DFT results

Sr8Zn4Ta3SbO20F4 in No. 2, (100) facet by r²SCAN+rVV10 => surface energy γ 1.27 J/m²
Fe10Ga4Te3 in No. 176 by r²SCAN, with faces that a learned potential relaxed and DFT didn't => formation energy of a 5 nm nanoparticle from MLIP-relaxed slabs (no DFT relaxation) 0.097 eV per atom
Pb2Zr4N3 in No. 164 by r²SCAN => total magnetic moment per atom 0.00 μB/atom
NaSr6O6F in No. 148 by PBEsol => hydrogenic donor binding energy 30.54 meV, aB* of a hydrogen-like donor 14.8 Å, total (electronic + ionic) dielectric constant ε0 for screening of a point charge 15.6
CrTa16Mo7O48 in No. 1 by r²SCAN+U (remark: the magnetic order is undecided) => total magnetic moment per atom 0.00 μB/atom
Lu3Y3Ni2 in Pmc21 by r²SCAN => shear elastic modulus 21 GPa, elastic modulus (E) 56 GPa
Na4Li3Ag2Mg3Te8 in No. 1 by r²SCAN => shear elastic modulus 12 GPa, elastic modulus (E) 31 GPa
SnCl2 in P-3m1, (10-11) surface by r²SCAN+rVV10 => surface energy γ 0.10 J/m²
LuInSe2 in No. 166, (0001) facet by r²SCAN+rVV10 => VBM depth below vacuum 4.43 eV
hexagonal Laves phase zirconium dialuminide by OFR2 => magnetisation μ0M 0.00 T, magnitude of the spin polarisation of the Fermi-level density of states 0.00 %
YScSeS in No. 160 by r²SCAN => average volume per atom 20.9 Å³ per atom
GeIrO4 in No. 51 by r²SCAN => average volume per atom 10.0 Å³ per atom
Fe3Te4 in C2/c by r²SCAN => maximum atomic magnetic moment μ_max 3.21 Bohr magnetons, magnetisation μ0M 0.00 T, magnitude of the spin polarisation of the Fermi-level density of states 0.00 %, E(lowest non-FM order) − E(FM) -98 meV per magnetic atom
Cr11Fe2Al in No. 123 by r²SCAN => ΔHf 0.04 eV per atom
FeNiSi4 in No. 123, (100) facet, spin-restricted by r²SCAN => surface energy γ 1.80 J/m²
Mg2MoN3 in C2/m by r²SCAN => shear elastic modulus 138 GPa, elastic modulus (E) 331 GPa